formula & space group & method & result & observed \\
\hline
TiIrSe$_4$ & C2/m, #12 & r²SCAN+rVV10 & Ti 3d PDOS at E$_F$ (states/eV/Ti atom) 0.15; Ir 5d PDOS at E$_F$ (states/eV/Ir atom) 0.79; Se 4p PDOS at E$_F$ (states/eV/Se atom) 0.45 & - \\
Ca$_2$ZrF$_8$ & I$\bar{4}$2m, #121 & r2SCAN & formation energy -4.15 eV/atom & - \\
InAl$_3$N$_4$ & Cm, #8 & r2SCAN & indium electric field gradient (V$_{zz}$) -4.39 ×10²¹ V/m²; In quadrupolar asymmetry parameter η$_Q$ 0.67; magnitude of e²qQ/h at the In site 81.9 MHz; highest pure quadrupole resonance frequency of indium 13.1 MHz & - \\
Pu(OH)$_2$Br & P2$_1$/m, #11 & r²SCAN+U & ⟨q$_{Bader}$⟩(Pu) 2.18 e; ⟨q$_{Bader}$⟩(O) -1.30 e; ⟨q$_{Bader}$⟩(H) 0.57 e; ⟨q$_{Bader}$⟩(Br) -0.73 e & - \\
NdSiBO$_5$ & P3$_1$, #144 & r2SCAN & effective mass of conduction electrons within the a–b plane 2.6 mₑ; effective mass of electrons along the crystallographic c axis 2.1 mₑ & - \\
Mn$_3$Sn$_2$ & Pnma, #62 & r2SCAN & shear elastic modulus 53.7 GPa; tensile modulus 129 GPa; negative ratio of transverse to axial strain 0.20; density 7.24 g cm⁻³; bulk modulus 70.4 GPa; universal anisotropy index A^U 0.09 & - \\
Sn3TeSe3 & P21/m & r²SCAN+rVV10 & tellurium electric field gradient (V$_{zz}$) -18.8 ×10²¹ V/m²; Te quadrupolar asymmetry parameter η$_Q$ 0.31 & - \\
YCo2In5 & Immm & r2SCAN & yttrium electric field gradient (V$_{zz}$) 7.96 ×10²¹ V/m²; Y quadrupolar asymmetry parameter η$_Q$ 0.05; cobalt electric field gradient (V$_{zz}$) 7.18 ×10²¹ V/m²; Co quadrupolar asymmetry parameter η$_Q$ 0.21; magnitude of e²qQ/h at the Co site 72.9 MHz; highest pure quadrupole resonance frequency of cobalt 15.6 MHz & - \\
SrLaCuSe3 & Pnma & r²SCAN+rVV10 & occupied Se 4p band center relative to the valence band maximum -2.74 eV & - \\
BaCeO3 & Pm-3m & r2SCAN & E$_{hull}$ 48 meV per atom; E$_{coh}$ per atom 6.29 eV/atom; density 6.16 g cm⁻³ & BaCeO3 (tetragonal): density 6.363 g/cm³ \\
C$_{10}$H$_9$NO$_6$Zn & P$\bar{1}$, #2 & r²SCAN+rVV10 & elastic stiffness C45 -2.4 GPa; elastic stiffness C46 -3.0 GPa; elastic stiffness C56 6.6 GPa & - \\
CH$_5$FO$_4$PSc & P2$_1$2$_1$2$_1$, #19 & r²SCAN+rVV10 shifted to the HSE06 gap & n$_∞$ 1.59; ε$_∞$ 2.53; 589 nm refractive index 1.60; optical anisotropy Δn in the long-wavelength limit 0.004; birefringence Δn at 589 nm 0.005; constringence 66 & - \\